First-principles data

## tetragonal Mo<sub>5</sub>VGe<sub>2</sub> (P-4m2, No. 115), neutral vanadium-on-molybdenum antisite defect (next to 4 Ge, 8 Mo and 2 V), 32 atoms per supercell
HSE06 results
mean density of states in a window of roughly ±0.4 eV centred on E<sub>F</sub>: 0.427 states/eV per atom